Simulation summary

cubic La3Sb in Pm-3m by r2SCAN+SOC → D(E) averaged from about 0.4 eV below to about 0.4 eV above E_F 1.127 states/eV per atom
tetragonal Mg2Sc3Ag in P4/mmm, substitutional Li impurity at the Ag site, 11.1% Li doping by PBEsol → D(E) averaged from about 0.4 eV below to about 0.4 eV above E_F 1.094 states/eV per atom
orthorhombic Sc3FeC3 in Cmcm, substitutional Pt impurity at the Fe site, 1 out of 4 by HSE06 → D(E) averaged from about 0.4 eV below to about 0.4 eV above E_F 0.258 states/eV per atom, electron spin polarization in an energy window around E_F 35.06 %, cell spin magnetic moment 6.183 μ_B, largest local magnetic moment (spin contribution) 2.519 μ_B
Hf2MoGa5 in I4/mmm, neutral N interstitial, 32-atom cell by r2SCAN+SOC → D(E) averaged from about 0.4 eV below to about 0.4 eV above E_F 0.432 states/eV per atom
SrAuP in P-6m2, Ba substituting for Sr (site 1 of 2), 1 in 12 by HSE06 → D(E) averaged from about 0.4 eV below to about 0.4 eV above E_F 0.116 states/eV per atom
tetragonal Ni8Zr5Ti3 in I4/mmm by BEEF-vdW (remark: doubtful: the cells may be in different spin or electronic states, so their differences needn't come from the stated change) → D(E) averaged from about 0.4 eV below to about 0.4 eV above E_F 1.172 states/eV per atom
SrPd4In in F-43m, Co substituting for Pd, 1 in 16 by TM → D(E) averaged from about 0.4 eV below to about 0.4 eV above E_F 0.487 states/eV per atom, electron spin polarization in an energy window around E_F -13.20 %, cell spin magnetic moment 2.328 μ_B, largest local magnetic moment (spin contribution) 1.875 μ_B
orthorhombic CaCu3O4 in Cmmm, substitutional K impurity at the Ca site, 1 out of 4 by r2SCAN → D(E) averaged from about 0.4 eV below to about 0.4 eV above E_F 0.199 states/eV per atom, electron spin polarization in an energy window around E_F 4.25 %, cell spin magnetic moment 1.469 μ_B, largest local magnetic moment (spin contribution) 0.540 μ_B
tetragonal BaPt2Zn2 in I4/mmm, substitutional K impurity at the Ba site, 1 out of 5 by HSE06 → D(E) averaged from about 0.4 eV below to about 0.4 eV above E_F 0.273 states/eV per atom
tetragonal NbRh in P4/mmm by rMS-RPBEl → D(E) averaged from about 0.4 eV below to about 0.4 eV above E_F 0.821 states/eV per atom
hexagonal Ti4C2SbP in P-6m2, neutral P vacancy, 32-atom simulation cell by HSE12s → D(E) averaged from about 0.4 eV below to about 0.4 eV above E_F 0.410 states/eV per atom
cubic spinel ZnV2O4, substitutional Cu impurity at the vanadium site, 1 out of 8 by r2SCAN (remark: not the ground state) → D(E) averaged from about 0.4 eV below to about 0.4 eV above E_F 0.356 states/eV per atom, electron spin polarization in an energy window around E_F 99.87 %, cell spin magnetic moment 12 μ_B, largest local magnetic moment (spin contribution) 1.786 μ_B
triclinic Pt2Au2Cu3 in P-1, substitutional Zn impurity at the Au site, 1 out of 8 by PBEsol → D(E) averaged from about 0.4 eV below to about 0.4 eV above E_F 0.428 states/eV per atom
rhombohedral Nb2Cr3Al in R-3m, neutral Nb-on-Al antisite, 24-atom simulation cell by LDA → D(E) averaged from about 0.4 eV below to about 0.4 eV above E_F 0.743 states/eV per atom
tetragonal AgCuTl2Cl6 in I4/mmm, substitutional Ga impurity at the Tl site, 1 out of 8 by HSE12s → D(E) averaged from about 0.4 eV below to about 0.4 eV above E_F 0.208 states/eV per atom
tetragonal Pd5AuCu2 in I4/mmm, neutral Au vacancy, 32-atom simulation cell by HISS → D(E) averaged from about 0.4 eV below to about 0.4 eV above E_F 0.473 states/eV per atom
CuSb in P21/m by PBEsol → D(E) averaged from about 0.4 eV below to about 0.4 eV above E_F 0.414 states/eV per atom
tetragonal Nb4RhPt3 in P4/mmm, substitutional Ti impurity at the Nb site (next to 4 Nb and 8 Pt), 1 out of 16 by r2SCAN+SOC → D(E) averaged from about 0.4 eV below to about 0.4 eV above E_F 0.666 states/eV per atom
tetragonal Sr2Mg4InGe3 in P-4m2, neutral Mg-on-Ge antisite (4-fold site), 30-atom simulation cell by HSE06 → D(E) averaged from about 0.4 eV below to about 0.4 eV above E_F 0.194 states/eV per atom
2Ha-tantalum diselenide, substitutional Au impurity at the Ta site, 1 out of 8 by rMS-RPBEl (remark: doubtful: the cells may differ in a second way, such as a distortion that only some of them made, so their differences needn't come from the stated change) → D(E) averaged from about 0.4 eV below to about 0.4 eV above E_F 0.428 states/eV per atom
HfPdCu in P4/mmm by WC → D(E) averaged from about 0.4 eV below to about 0.4 eV above E_F 0.457 states/eV per atom
tetragonal CaLa2Cu3 in P4/mmm by r2SCAN → D(E) averaged from about 0.4 eV below to about 0.4 eV above E_F 0.775 states/eV per atom
InNiSn in F-43m, neutral Sn-on-In antisite, 24-atom cell by PBEsol → D(E) averaged from about 0.4 eV below to about 0.4 eV above E_F 0.379 states/eV per atom
CsCl-type ruthenium monosilicide, substitutional Sb impurity at the Ru site, 1 out of 16 by AM05 → D(E) averaged from about 0.4 eV below to about 0.4 eV above E_F 0.299 states/eV per atom